Calculated properties

DFT (PBEsol) gives CaZn₅ (P6/mmm) a mean atomic volume of 17 Å^3/atom.
DFT-LDA gives W₂MoSi₆ (C222) (2.5 GPa) a mean atomic volume of 13 Å^3/atom.